Simulation summary

Calculations on orthorhombic Mn2Zn6Al (Fmmm) with r²SCAN yield a net moment of 0.00 μB per atom.
With r2SCAN+rVV10, we obtain for orthorhombic K2BaCdBiSb (Pmc21) a mean electron mass of 0.09 electron masses.
With r2SCAN+rVV10, we obtain for monoclinic C14H13N3O (P21) an electrons per atom (filled shells, N 2p) of 3.1 and a band centre from the valence band top (filled shells, N 2p) of -4.71 eV.
Calculations on tetragonal Fe3Pd4Cu (P4/mmm) with r²SCAN yield a nearest neighbours (Pd–Cu) of 2.63 Å and a nearest neighbours (Fe–Pd) of 2.64 Å.